Calculated properties

low-density a-InGaZnO$_{4}$ model with ρ = 4.75 g·cm⁻³, O atom (neighbours Ga at 1.83 Å (which has 3 O), Zn at 1.99 Å (3 O), In at 2.13 Å (5 O); 2.75 Å from the defect) at an O vacancy holding one H (charge -1; as H on metal; the missing O was bonded to 1 In, 2 Ga and 1 Zn; nearest metals Ga at 1.9 Å, Ga at 2.2 Å, In at 2.3 Å, Ga at 2.9 Å and Zn at 3.0 Å) by r2SCAN ΔSCF (remark: not checked against measurements; a learned potential made the glass; metals trap two of the electrons, and in HSE06 such forms are almost never as stable as charge +1; without the cell's charged background, about 0.2 eV higher per unit of positive charge) -> core-level O 1s binding-energy shift (relative to its element's mean in the defect-free film) -0.59 eV